rhombohedral BiLuO3 [#148], under 2 GPa by r²SCAN -> lowest Γ-point phonon frequency excluding acoustic modes (imaginary reported as negative) 103.2 1/cm, mean electronic dielectric constant ε_∞ 5.138, directionally averaged long-wavelength refractive index 2.267, Δn (n_e − n_o) -0.053
rhombohedral AuNa2F [#166] by r2SCAN-L -> volume 16.3 Å^3/atom
cubic Ge6SiO8 [#216] by r²SCAN -> volume 16.0 Å^3/atom
trigonal MoAl2Ba3O9 [#164] by B3LYP+SOC -> lowest Γ-point phonon frequency excluding acoustic modes (imaginary reported as negative) -102.2 1/cm
rhombohedral Sn4GeSeTe4 [#160] by GGA-PBEsol (remark: doubtful: the gap is so narrow that the bands may be crossed or inverted) -> theoretical energy gap 0.13 eV
tetragonal TiAg2CdS4 [#82] by GGA-PBEsol -> volume 22.4 Å^3/atom
trigonal WAlLuO6 [#149] by GGA-PBEsol -> ΔH_f -2.86 eV per atom
SrCu2SiSe2Te2 [C2], on the lattice of BaCu2SiSe2Te2 by PET-MAD-S 1.6 (machine-learned potential) (remark: without LO-TO splitting) -> highest Γ-point phonon frequency 400 1/cm
rhombohedral ZnCd3S3Te [#160] by HSE -> unit cell dimension a 8.367 Å, c 10.38 Å, theoretical density 4.960 g/cm³, mean nearest-neighbor separation 2.483 Å
L12 Ni3Cr by WC -> magnetic moment 0.55 μB per atom
trigonal Sn2AgCu2 [#164] by r²SCAN -> ΔH_f 0.10 eV per atom
rhombohedral TlLaSSe [#160] by HSE -> volume 31.0 Å^3/atom
tetragonal Al2In3As5 [#119] by GGA-PBEsol (remark: without LO-TO splitting) -> highest Γ-point phonon frequency 353 1/cm
Pb2Ge3 [R3m] by PET-OMAD-S (machine-learned potential) (remark: without LO-TO splitting) -> highest Γ-point phonon frequency 241 1/cm
rhombohedral AlGeS2 [#166] by r²SCAN -> ΔH_f -0.63 eV per atom
monoclinic MnBaSO [#11], -1% (010) biaxial strain by HSE -> unit cell dimension a 4.048 Å, unit-cell edge length b 6.180 Å, c 6.723 Å, theoretical density 4.975 g/cm³, mean nearest-neighbor separation 2.321 Å, shortest bond length from Mn to its first coordination sphere 1.988 Å